Q: What does DFT-r2SCAN give for trigonal ZnSnTeO6 in P321, trigonal (for T = 600 K)?
A: The intragrain lattice thermal conductivity along a for a grain size of 100 nm is 2.2 W/mK, the lattice thermal conductivity along the b axis within a single 100 nm grain is 2.2 W/mK and the intragrain lattice thermal conductivity along c for a grain size of 100 nm is 2.3 W/mK.

Q: What does r2SCAN+rVV10 give for RhSF in P3m1 (at 300 K)?
A: The intragrain lattice thermal conductivity along a for a grain size of 100 nm is 30 W/mK, the lattice thermal conductivity along the b axis within a single 100 nm grain is 30 W/mK and the intragrain lattice thermal conductivity along c for a grain size of 100 nm is 1.6 W/mK.